Calculated properties

| Formula | System | Method | Result |
|---|---|---|---|
| gaseous ScH(vinyl)2 | name: hydridodivinylscandium | ωB97X-D3(BJ) | Hirshfeld charge on the Sc atom 0.60 e; Hirshfeld charge on the lone H on the central Sc -0.24 e; Hirshfeld charge on each vinyl ligand -0.18 e |
| gaseous ScCl3(C2H4)⁺ | doublet, rearranged, cation of: trichloro(ethylene)scandium | ωB97X-D3(BJ) | Hirshfeld charge on the Sc atom 0.69 e; least positive Hirshfeld charge on one Cl atom -0.15 e; most positive Hirshfeld charge on one Cl atom 0.16 e; Hirshfeld spin population on the Sc atom 0.14; lowest Hirshfeld spin population on one Cl atom 0.01; highest Hirshfeld spin population on one Cl atom 0.06 |